Simulation summary

- low-density amorphous structure of InGaZnO4 at 4.75 grams per cubic centimetre, Zn atom (neighbours O at 1.93, 1.95, 2.01 and 2.03 Å; nearest metal Zn at 2.81 Å; 2.49 Å from the defect) at an O vacancy (charge +1; the missing O was bonded to 2 In and 1 Ga; nearest metals In at 1.6 Å, Ga at 1.9 Å, Zn at 2.5 Å, In at 2.8 Å and Ga at 3.0 Å): LAK on r²SCAN geometries (remark: not checked against measurements; a learned potential made the glass; the isotropic part lacks core polarization; this form is never the stable one in HSE06) ⁶⁷Zn isotropic hf coupling -15.1 MHz, smallest-magnitude ⁶⁷Zn A-tensor principal component -12.7 MHz, intermediate-magnitude principal component of the zinc-67 hyperfine interaction -15.1 MHz, principal ⁶⁷Zn HFCC (largest in magnitude) -17.6 MHz
- amorphous Ga-Zn oxide (Ga:Zn = 1:1), Zn atom (neighbours O at 1.96, 2.00, 2.01 and 2.01 Å; nearest metal Ga at 2.69 Å; 2.57 Å from the defect) at an O vacancy (charge +1; the missing O was bonded to 2 Ga and 1 Zn; nearest metals Ga at 1.7 Å, Ga at 1.9 Å, Zn at 2.6 Å, Zn at 2.8 Å and Ga at 3.3 Å): r2SCAN meta-GGA (remark: not checked against measurements; a learned potential made the glass; it may ionize in a larger cell; the isotropic part lacks core polarization; this form is never the stable one in HSE06) ⁶⁷Zn isotropic hf coupling 38.2 MHz, smallest-magnitude ⁶⁷Zn A-tensor principal component 34.5 MHz, intermediate-magnitude principal component of the zinc-67 hyperfine interaction 36.6 MHz, principal ⁶⁷Zn HFCC (largest in magnitude) 43.6 MHz
- amorphous oxide with a metal composition of In:Ga:Zn = 1:3:2, metal with the most spin at interstitial H (charge 0; with a neutral H atom or a hole on O): HSE06 on r²SCAN geometries (remark: a learned potential made the glass; the isotropic part lacks core polarization; such forms are almost never the stable ones; most sites ionize in HSE06) isotropic ⁶⁷Zn hyperfine coupling (mean over 8 sites where that is Zn) -24.0 MHz, isotropic ⁶⁷Zn hyperfine coupling (lowest of 8 sites where that is Zn) -54.0 MHz, isotropic ⁶⁷Zn hyperfine coupling (highest of 8 sites where that is Zn) 25.0 MHz, scatter (1σ) of the isotropic ⁶⁷Zn hyperfine coupling (over 8 sites where that is Zn) 27 MHz
- amorphous Ga-Zn oxide (Ga:Zn = 1:5), metal with the most spin at an O vacancy holding one H (charge 0; with one electron trapped on metals): LAK on r²SCAN geometries (remark: not checked against measurements; a learned potential made the glass; the isotropic part lacks core polarization; such forms are almost never the stable ones; most sites may ionize in a larger cell) isotropic ⁶⁷Zn hyperfine coupling (mean over 5 sites where that is Zn) 397 MHz, isotropic ⁶⁷Zn hyperfine coupling (lowest of 5 sites where that is Zn) 342 MHz, isotropic ⁶⁷Zn hyperfine coupling (highest of 5 sites where that is Zn) 532 MHz, scatter (1σ) of the isotropic ⁶⁷Zn hyperfine coupling (over 5 sites where that is Zn) 78 MHz
- amorphous Ga-Zn oxide (Ga:Zn = 1:2), Zn atom (neighbours O at 1.94, 1.96, 1.98, 2.11 and 2.44 Å; nearest metal Zn at 2.69 Å; 4.85 Å from the defect) at an O vacancy (charge +1; the missing O was bonded to 1 Ga and 2 Zn; nearest metals Zn at 1.4 Å, Ga at 1.8 Å, Zn at 3.0 Å, Zn at 3.3 Å and Ga at 3.4 Å): HSE06 on r²SCAN geometries (remark: not checked against measurements; a learned potential made the glass; the isotropic part lacks core polarization; this form is never the stable one in HSE06) ⁶⁷Zn isotropic hf coupling 12.1 MHz, smallest-magnitude ⁶⁷Zn A-tensor principal component 11.2 MHz, intermediate-magnitude principal component of the zinc-67 hyperfine interaction 11.4 MHz, principal ⁶⁷Zn HFCC (largest in magnitude) 13.6 MHz
- amorphous In-Ga-Zn oxide (In:Ga:Zn = 1:1:2), Zn atom (neighbours O at 1.89, 1.94 and 2.02 Å; nearest metal In at 3.04 Å; 1.84 Å from the defect) at an O vacancy (charge +1; the missing O was bonded to 2 In and 2 Zn; nearest metals Zn at 1.8 Å, In at 2.2 Å, In at 2.5 Å, Zn at 2.6 Å and Ga at 3.3 Å): LAK on r²SCAN geometries (remark: not checked against measurements; a learned potential made the glass; the isotropic part lacks core polarization; this form is never the stable one in HSE06) ⁶⁷Zn isotropic hf coupling 126 MHz, smallest-magnitude ⁶⁷Zn A-tensor principal component 115 MHz, intermediate-magnitude principal component of the zinc-67 hyperfine interaction 120 MHz, principal ⁶⁷Zn HFCC (largest in magnitude) 142 MHz
- amorphous In-Zn oxide (In:Zn = 1:1), Zn atom (neighbours O at 1.87, 1.90 and 2.03 Å; nearest metal In at 2.80 Å; 1.8 Å from the defect) at an O vacancy (charge +1; the missing O was bonded to 1 In and 2 Zn; nearest metals Zn at 1.8 Å, In at 2.0 Å, Zn at 2.3 Å, Zn at 3.4 Å and Zn at 3.5 Å): LAK on r²SCAN geometries (remark: not checked against measurements; a learned potential made the glass; the isotropic part lacks core polarization; this form is never the stable one in HSE06) ⁶⁷Zn isotropic hf coupling 107 MHz, smallest-magnitude ⁶⁷Zn A-tensor principal component 95.0 MHz, intermediate-magnitude principal component of the zinc-67 hyperfine interaction 99.0 MHz, principal ⁶⁷Zn HFCC (largest in magnitude) 128 MHz
- amorphous In-Ga-Zn oxide (In:Ga:Zn = 1:3:6), Zn atom (neighbours O at 1.97, 2.00, 2.03 and 2.08 Å; nearest metal Ga at 3.02 Å; 4.73 Å from the defect) at an O vacancy (charge +1; the missing O was bonded to 1 Ga and 3 Zn; nearest metals Zn at 1.7 Å, Zn at 1.9 Å, Zn at 2.2 Å, Zn at 2.9 Å and Ga at 2.9 Å): HSE06 on r²SCAN geometries (remark: not checked against measurements; a learned potential made the glass; the isotropic part lacks core polarization; this form is never the stable one in HSE06) ⁶⁷Zn isotropic hf coupling 8.7 MHz, smallest-magnitude ⁶⁷Zn A-tensor principal component 8.4 MHz, intermediate-magnitude principal component of the zinc-67 hyperfine interaction 8.4 MHz, principal ⁶⁷Zn HFCC (largest in magnitude) 9.2 MHz
- amorphous In-Zn mixed oxide with a molar In-to-Zn ratio of 1:5, Zn atom (neighbours O at 1.86, 1.91, 1.98 and 2.09 Å; H at 1.81 Å; nearest metal In at 2.90 Å; 1.81 Å from the defect) at interstitial H (charge 0; as H on metal; nearest metals Zn at 1.8 Å, In at 2.0 Å, Zn at 2.8 Å, Zn at 2.9 Å and Zn at 3.0 Å): HSE06 on r²SCAN geometries (remark: a learned potential made the glass; the structure isn't a minimum in HSE06; the isotropic part lacks core polarization; this form is never the stable one in HSE06) ⁶⁷Zn isotropic hf coupling -54.1 MHz, smallest-magnitude ⁶⁷Zn A-tensor principal component -40.7 MHz, intermediate-magnitude principal component of the zinc-67 hyperfine interaction -54.9 MHz, principal ⁶⁷Zn HFCC (largest in magnitude) -66.6 MHz
- amorphous oxide with a metal composition of In:Ga:Zn = 1:1:4, Zn atom (neighbours O at 1.93, 1.95 and 1.95 Å; nearest metal Zn at 2.85 Å; 1.87 Å from the defect) at an O vacancy (charge +1; the missing O was bonded to 4 Zn; nearest metals Zn at 1.9 Å, Zn at 1.9 Å, Zn at 2.7 Å, Zn at 2.7 Å and Zn at 3.4 Å): LAK on r²SCAN geometries (remark: not checked against measurements; a learned potential made the glass; it may ionize in a larger cell; the isotropic part lacks core polarization; this form is never the stable one in HSE06) ⁶⁷Zn isotropic hf coupling 97.0 MHz, smallest-magnitude ⁶⁷Zn A-tensor principal component 87.0 MHz, intermediate-magnitude principal component of the zinc-67 hyperfine interaction 92.0 MHz, principal ⁶⁷Zn HFCC (largest in magnitude) 113 MHz
- amorphous oxide with a metal composition of In:Ga:Zn = 1:2:1, Zn atom (neighbours O at 1.99, 2.05, 2.06 and 2.08 Å; H at 1.60 Å; nearest metal Ga at 2.79 Å; 1.6 Å from the defect) at interstitial H (charge 0; as H on metal; nearest metals Zn at 1.6 Å, Ga at 2.6 Å, Zn at 3.2 Å, Ga at 3.4 Å and In at 3.4 Å): HSE06 on r²SCAN geometries (remark: a learned potential made the glass; the structure isn't a minimum in HSE06; the isotropic part lacks core polarization; this form is never the stable one in HSE06) ⁶⁷Zn isotropic hf coupling -39.7 MHz, smallest-magnitude ⁶⁷Zn A-tensor principal component -15.1 MHz, intermediate-magnitude principal component of the zinc-67 hyperfine interaction -38.3 MHz, principal ⁶⁷Zn HFCC (largest in magnitude) -65.8 MHz
- amorphous oxide with a metal composition of In:Ga:Zn = 5:1:6, Zn atom (neighbours O at 1.86, 1.95 and 1.98 Å; H at 1.75 Å; nearest metal Zn at 2.60 Å; 1.75 Å from the defect) at an O vacancy holding one H (charge 0; as H on metal; the missing O was bonded to 2 In and 2 Zn; nearest metals Zn at 1.9 Å, Zn at 2.1 Å, In at 2.1 Å, In at 2.3 Å and In at 3.7 Å): LAK on r²SCAN geometries (remark: not checked against measurements; a learned potential made the glass; the isotropic part lacks core polarization; this form is never the stable one in HSE06) ⁶⁷Zn isotropic hf coupling 4.6 MHz, smallest-magnitude ⁶⁷Zn A-tensor principal component 0.6 MHz, intermediate-magnitude principal component of the zinc-67 hyperfine interaction -3.3 MHz, principal ⁶⁷Zn HFCC (largest in magnitude) 16.3 MHz